Zn$_{2}$PI (space group R3m, no. 160) by PBEsol => C13 9.02 GPa, C33 32.36 GPa, C44 3.68 GPa
InGa3AlP5 (space group R3m) by PBEsol => C13 41.55 GPa, C33 164.2 GPa, C44 40.02 GPa, ν$_{VRH}$ 0.261, empirically predicted hardness H$_{V}$ 6.900 GPa, longitudinal wave velocity of the polycrystalline aggregate 5.973 km/s
HgZn3S3Se (space group P3m1) by optB88-vdW => C13 40.06 GPa, C33 118.7 GPa, C44 19.39 GPa, ν$_{VRH}$ 0.333, longitudinal wave velocity of the polycrystalline aggregate 4.178 km/s, transverse elastic wave velocity in the polycrystal 2.091 km/s
Sr$_{2}$ZrVO$_{6}$ (space group P4/mmm, no. 123) by PBE => C13 88.90 GPa, C33 304.0 GPa, C44 86.16 GPa, maximum atom-resolved spin moment 0.749 μ_B
Sn$_{3}$PtS$_{8}$ (space group P$\bar{3}$m1, no. 164) by rVV10 => C13 19.90 GPa, C33 32.78 GPa, C44 11.52 GPa, ν$_{VRH}$ 0.259
Li4PbSe2I2 (space group P4/mmm) by PBEsol => C13 17.24 GPa, C33 35.74 GPa, C44 8.37 GPa, ν$_{VRH}$ 0.311, longitudinal wave velocity of the polycrystalline aggregate 3.031 km/s, transverse elastic wave velocity in the polycrystal 1.586 km/s
NbZrCN (space group P4/mmm, no. 123) by r²SCAN => C13 127.0 GPa, C33 543.5 GPa, C44 148.4 GPa, ν$_{VRH}$ 0.235, longitudinal wave velocity of the polycrystalline aggregate 8.392 km/s, transverse elastic wave velocity in the polycrystal 4.941 km/s
Ga2AlP3 (space group I-4m2) by PBE => C13 55.41 GPa, C33 124.6 GPa, C44 62.89 GPa, ν$_{VRH}$ 0.239, empirically predicted hardness H$_{V}$ 7.520 GPa, longitudinal wave velocity of the polycrystalline aggregate 6.495 km/s
SnSi$_{5}$C$_{6}$ (space group P3m1, no. 156) by GFN1-xTB (tight binding) => C13 82.61 GPa, C33 424.7 GPa, C44 96.79 GPa
TiTaC$_{2}$ (space group P4/mmm, no. 123) by PBEsol => C13 113.9 GPa, C33 704.9 GPa, C44 199.1 GPa, ν$_{VRH}$ 0.202, longitudinal wave velocity of the polycrystalline aggregate 7.844 km/s, transverse elastic wave velocity in the polycrystal 4.796 km/s
Ga$_{3}$ScO$_{6}$ (space group R3, no. 146), on the lattice of Ga3AlO6 by r²SCAN => C13 214.2 GPa, C33 400.9 GPa, C44 110.0 GPa, ν$_{VRH}$ 0.341, longitudinal wave velocity of the polycrystalline aggregate 8.489 km/s, transverse elastic wave velocity in the polycrystal 4.173 km/s
Ga4TeSe3 (space group P3m1) by PBE+D3(BJ) => C13 12.22 GPa, C33 35.80 GPa, C44 10.62 GPa, ν$_{VRH}$ 0.246
Zn$_{3}$SeTe$_{2}$ (space group I$\bar{4}$m2, no. 119) by LDA => C13 48.41 GPa, C33 81.63 GPa, C44 35.58 GPa, ν$_{VRH}$ 0.305, longitudinal wave velocity of the polycrystalline aggregate 4.063 km/s, transverse elastic wave velocity in the polycrystal 2.152 km/s
CsRbH2 (space group P4/mmm) by r²SCAN => C13 -1.40 GPa, C33 45.98 GPa, C44 4.92 GPa, ν$_{VRH}$ 0.217, longitudinal wave velocity of the polycrystalline aggregate 2.805 km/s, transverse elastic wave velocity in the polycrystal 1.687 km/s